First-principles data

At the r2SCAN+U level, Mn2InPaO6 in R3 shows a ⟨q_Bader⟩(Mn) of 1.51 e, a ⟨q_Bader⟩(In) of 1.99 e, a ⟨q_Bader⟩(Pa) of 2.93 e and a ⟨q_Bader⟩(O) of -1.32 e. At the r2SCAN level, CmIn in P4/mmm shows a mean net atomic charge of curium from Bader analysis of 0.93 e and a ⟨q_Bader⟩(In) of -0.93 e. According to r2SCAN+rVV10, Tl2Ca2USe6 in C2/m has an occupation n_4p per Se atom of 4.6 and a normalized first moment of the occupied Se 4p projected density of states about the VBM of -1.51 eV. According to r2SCAN, Sc3MgO in Pmmm has a PDOS(EF) of scandium 3d orbitals per eV per atom of Sc of 0.92 and a PDOS(EF) of oxygen 2p orbitals per eV per atom of O of 0.042.